* ZnMo$_{4}$Ta$_{5}$ in P4/mmm: DFT-r2SCAN density of states at the Fermi energy including spin-orbit interaction 0.60 per eV per atom
* BiPd$_{3}$Sr$_{2}$ in R-3m: DFT-r2SCAN density of states at the Fermi energy including spin-orbit interaction 0.38 per eV per atom
* In$_{3}$Au$_{12}$Mn in P4/mmm: DFT-r2SCAN density of states at the Fermi energy including spin-orbit interaction 0.31 per eV per atom
* Pd$_{5}$TeSe$_{8}$ in Cm: DFT-r2SCAN density of states at the Fermi energy including spin-orbit interaction 0.48 per eV per atom
* Pd$_{6}$VHf in P6$_{3}$/mmc: DFT-r2SCAN density of states at the Fermi energy including spin-orbit interaction 0.35 per eV per atom
* Pd$_{6}$Ba$_{12}$Sb in Im-3: DFT-r2SCAN density of states at the Fermi energy including spin-orbit interaction 0.63 per eV per atom
* Ga$_{5}$Au$_{2}$Ba in C2/m: DFT-r2SCAN density of states at the Fermi energy including spin-orbit interaction 0.28 per eV per atom
* Bi$_{3}$Zr$_{2}$Hf in Cmcm: r2SCAN+rVV10 density of states at the Fermi energy including spin-orbit interaction 0.56 per eV per atom